Simulation summary

[DFT (r2SCAN)] InGaZnO4 in a low-density amorphous state at 4.75 g/cm³, Zn atom (bonded to 5 O; to 4 O without the defect; 2.60 Å from the defect) at interstitial H (charge -1; as a hydroxyl; nearest metals Zn at 2.6 Å, Zn at 2.6 Å, In at 2.7 Å, Ga at 2.8 Å and Ga at 3.1 Å) (remark: such values missed their lab check; a learned potential made the glass; metals trap two of the electrons, and in HSE06 such forms are almost never as stable as charge +1): quadrupole coupling C_Q of ⁶⁷Zn = 21.5 MHz, field-gradient asymmetry η = 0.05